[LC-ωPBE-D3(BJ)/SMD//B3LYP-D4] silicon native-oxide cluster Si(OSiH3)(SiH3)2-H: hydrolytic Si-H cleavage by water assisted by NH3 in aqueous solution, microsolvated by 3 extra waters, 1 mol/L etchant, associative route (remark: this method missed its lab check): Gibbs free energy barrier at 25 °C (largest rise from the reactants or any preceding minimum) = 64.7 kJ mol⁻¹, common logarithm of the transition-state theory (TST) rate per bond per second in 1 molar etchant at 25 °C = 1.5